Simulation summary

When an Au-for-Si substitution in beta-Y2Si2O7 (space group C2/m) (site fraction 1/6) is calculated with DFT-HSE06, the computed max. energy gap near EF is 2.338 eV, the computed highest occupied to lowest unoccupied eigenvalue gap is 1.985 eV, the net spin magnetisation per cell is 1 μ_B and the largest single-site spin moment (m_max) is 0.595 μ_B.
In experiments on bulk Zr3N4 (cubic Th3P4 type, I-43d), the band gap is 1.6 eV (direct; spectroscopy combined with theory, soft X-ray spectroscopy). We ran DFT-PBEsol on the (11-20) Zr3N4 surface (space group R-3m) (6.8 Å thin film) and found that its computed minimum direct energy gap is 1.287 eV.